First-principles data

CaSn2Te3 in I4/mmm by DFT (r2SCAN) → crystal density 5.61 g/cc, energy above the convex hull of competing phases 12 meV per atom, E_coh per atom 3.36 eV/atom
HgW2S4 in R32 by r²SCAN+rVV10 → crystal density 8.22 g/cc, energy above the convex hull of competing phases 33 meV per atom, E_coh per atom 5.02 eV/atom, DOS at the Fermi level 0.08 per eV per atom